{"formula": "Ti_n cluster (n = 6) on silylated α-cristobalite SiO2(101) (OSiMe3 coverage 2.4 nm⁻², OH coverage 2.4 nm⁻²)", "case": "lowest form found, unreacted with the surface", "xc": "HSE06+D3(BJ)//r²SCAN+rVV10", "remark": "the same calculation in r2SCAN+rVV10 missed its lab check; may include a change of the surface itself; an atom lies within the surface; includes a change of depth between the clusters; a much lower form may have been missed; rests on an intact structure that is metastable against reacting with the surface; the program warned about an electronic state; the flat form may be barely stable, or a saddle; the heaped form may be barely stable, or a saddle; the flat form isn't level", "E_4 + E_2 − EN (adsorbed clusters, N the total number of atoms) [eV]": 1.11}